r2SCAN run on Zr3InN (space group R-3c) finished: nearest neighbours (Zr–N) = 2.26 Å, nearest neighbours (Zr–In) = 3.05 Å
r2SCAN run on MnZnSn4 (space group I4/mcm) finished: nearest neighbours (Mn–Zn) = 2.81 Å, nearest neighbours (Mn–Sn) = 2.90 Å
r²SCAN+U run on UPuO4 (uranium plutonium oxide) (space group R-3m) finished: nearest neighbours (U–O) = 2.16 Å, nearest neighbours (Pu–O) = 2.43 Å
r2SCAN run on FrNb(AsO4)2 (space group C2/m) finished: nearest neighbours (As–O) = 1.63 Å, nearest neighbours (Nb–O) = 1.95 Å, nearest neighbours (Fr–O) = 3.20 Å
r2SCAN run on BaAgAu2Ga (space group I-4m2) finished: nearest neighbours (Ag–Au) = 2.73 Å, nearest neighbours (Au–Ga) = 2.73 Å, nearest neighbours (Ba–Au) = 3.48 Å
r2SCAN run on Ra2ZnReO6 (space group Fm-3m) finished: nearest neighbours (Re–O) = 1.94 Å, nearest neighbours (Zn–O) = 2.17 Å, nearest neighbours (Ra–O) = 2.91 Å
r²SCAN+rVV10 run on SrTbAuTe3 (strontium terbium gold telluride) (space group Cmcm) finished: nearest neighbours (Au–Te) = 2.75 Å, nearest neighbours (Tb–Te) = 3.10 Å, nearest neighbours (Sr–Te) = 3.37 Å
r2SCAN run on intermetallic ScZn2Al (space group Amm2) finished: nearest neighbours (Zn–Al) = 2.72 Å, nearest neighbours (Zn–Zn) = 2.76 Å, nearest neighbours (Sc–Zn) = 2.79 Å
r2SCAN run on ordered PtSn0.5Ge0.5 (space group Pmmn) finished: nearest neighbours (Pt–Ge) = 2.56 Å, nearest neighbours (Pt–Sn) = 2.75 Å
r²SCAN+rVV10 run on C14H15ClCuN2O7 (space group P-1) finished: nearest neighbours (Cu–Cl) = 2.24 Å
r2SCAN run on CuSc5Se4 (copper scandium selenide) (space group I4/m) finished: nearest neighbours (Cu–Sc) = 2.58 Å, nearest neighbours (Sc–Se) = 2.72 Å
r²SCAN+rVV10 run on KSrI2Br (space group Cmcm) finished: nearest neighbours (Sr–Br) = 3.03 Å, nearest neighbours (Sr–I) = 3.27 Å, nearest neighbours (K–Br) = 3.30 Å
r2SCAN run on La2TaIr4Si3 (lanthanum tantalum iridium silicide) (space group P-4m2) finished: nearest neighbours (Ir–Si) = 2.45 Å, nearest neighbours (Ta–Ir) = 2.54 Å, nearest neighbours (La–Ir) = 3.21 Å
r2SCAN run on intermetallic Ta3Nb4Mo (space group P4/mmm) finished: nearest neighbours (Nb–Mo) = 2.80 Å, nearest neighbours (Ta–Nb) = 2.84 Å
r2SCAN run on intermetallic SrCa8Ag6 (space group R-3) finished: nearest neighbours (Ca–Ag) = 3.13 Å, nearest neighbours (Sr–Ag) = 3.25 Å
r2SCAN run on Pt6Ga2B (platinum gallium boride) (space group Fm-3m) finished: nearest neighbours (Pt–B) = 2.07 Å, nearest neighbours (Pt–Ga) = 2.85 Å